First-principles data

AbC/AbC-stacked SnSSe over HfSe₂ (S, Sn and Se planes from the bottom up), sites lettered from the bottom, anions in capitals, strained to a common lattice / HSE06-D3(BJ) on r²SCAN+rVV10 geometries (remark: not checked against measurements) / electrostatic potential jump from the vacuum below to the vacuum above 256.3 mV
bilayer of GaSe-type Ga2SSe (Se-Ga-Ga-S from the bottom) on HfS2 in AbC BaaB stacking, sites lettered from the bottom, anions in capitals, strained to a common lattice / rev-vdW-DF2 (remark: not checked against measurements) / electrostatic potential jump from the vacuum below to the vacuum above -267.9 mV / interlayer shear mode of rigid layers 11.0 cm⁻¹ / interlayer breathing mode frequency in the rigid-layer approximation 28.3 cm⁻¹
parallel bilayer of CdI2-type ZnBr2 on SnS2 in AbC CaB stacking, sites lettered from the bottom, anions in capitals, strained to a common lattice / rev-vdW-DF2 (remark: not checked against measurements) / electrostatic potential jump from the vacuum below to the vacuum above 30.9 mV
an antiparallel bilayer of CdI2-type ZnBr2 on SnSe2 in AbC BaC stacking, sites lettered from the bottom, anions in capitals, strained to a common lattice / optB86b-vdW (remark: not checked against measurements) / electrostatic potential jump from the vacuum below to the vacuum above 98.3 mV / interlayer shear mode of rigid layers 14.1 cm⁻¹ / interlayer breathing mode frequency in the rigid-layer approximation 27.2 cm⁻¹
a bilayer of HfSSe (S-Hf-Se from the bottom) on ZrS2 in AbC AcB stacking, sites lettered from the bottom, anions in capitals, strained to a common lattice / optB86b-vdW (remark: not checked against measurements) / electrostatic potential jump from the vacuum below to the vacuum above 54.6 mV / interlayer shear mode of rigid layers 14.7 cm⁻¹ / interlayer breathing mode frequency in the rigid-layer approximation 34.5 cm⁻¹
a bilayer of SnSSe (S-Sn-Se from the bottom) on PtSe2 in AbC AcB stacking, sites lettered from the bottom, anions in capitals, strained to a common lattice / HSE06-D3(BJ) on r²SCAN+rVV10 geometries (remark: not checked against measurements) / electrostatic potential jump from the vacuum below to the vacuum above 430.1 mV
a bilayer of HfSSe (Se-Hf-S from the bottom) on HfS2 in AbC BcA stacking, sites lettered from the bottom, anions in capitals, strained to a common lattice / optB86b-vdW (remark: not checked against measurements) / electrostatic potential jump from the vacuum below to the vacuum above 18.7 mV / interlayer shear mode of rigid layers 10.0 cm⁻¹ / interlayer breathing mode frequency in the rigid-layer approximation 29.2 cm⁻¹
α-In₂Se₃-type In₂S₃ bilayer with AcBbA BcCaB stacking and the fourfold-coordinated cations of both layers next to the interface, under a vertical pressure of 2 GPa, sites lettered from the bottom, anions in capitals / HSE06-D3(BJ) on r²SCAN+rVV10 geometries (remark: not checked against measurements; a layer's own planes slip at some shifts, so it may keep its form only by symmetry) / electrostatic potential jump from the vacuum below to the vacuum above 32.4 mV
parallel bilayer of GaSe-type AlTe in AbbA BccB stacking, sites lettered from the bottom, anions in capitals / HSE06-D3(BJ) on r²SCAN+rVV10 geometries (remark: not checked against measurements) / electrostatic potential jump from the vacuum below to the vacuum above -19.1 mV
bilayer of GaSe-type In2SeTe (Se-In-In-Te from the bottom) in AbbA CbbC stacking, sites lettered from the bottom, anions in capitals / rev-vdW-DF2 (remark: not checked against measurements) / electrostatic potential jump from the vacuum below to the vacuum above 493.3 mV / interlayer shear mode of rigid layers 14.2 cm⁻¹ / interlayer breathing mode frequency in the rigid-layer approximation 20.7 cm⁻¹